{"formula": "BaSr2Cu", "sg": "R-3m, No. 166", "xc": "PBEsol", "electronic density of states near the Fermi level (within about 0.2 eV) [states/eV per atom]": 1.104, "Fermi velocity averaged over the Fermi surface [10⁵ m/s]": 2.300, "VRH shear modulus G [GPa]": 4.88, "Young's modulus (Voigt–Reuss–Hill average) [GPa]": 13.05, "single-crystal elastic constant C11 [GPa]": 24.25, "single-crystal elastic constant C12 [GPa]": 7.88}
{"formula": "RhZnSb", "sg": "F-43m, No. 216", "xc": "r2SCAN", "electronic density of states near the Fermi level (within about 0.2 eV) [states/eV per atom]": 0.492, "Fermi velocity averaged over the Fermi surface [10⁵ m/s]": 8.510}
{"formula": "ScZr4Cu", "sg": "P4/mmm", "case": "(110) surface, 8.9 Å film", "xc": "HSE06", "electronic density of states near the Fermi level (within about 0.2 eV) [states/eV per atom]": 1.037}
{"formula": "Ta2Nb2C3", "sg": "R-3m, No. 166", "xc": "PBEsol", "electronic density of states near the Fermi level (within about 0.2 eV) [states/eV per atom]": 0.360}